When an adsorbed Ru monomer on the half-monolayer (2×1) phase of O on W(110) (O in threefold hollow sites) is calculated with RPBE (remark: the same calculation in r2SCAN+rVV10 missed its lab check on metal adatoms; the adatom is metastable, as it's lower once it enters or rearranges the surface), the adsorption energy from the free atom (negative if bound) is -4.427 eV.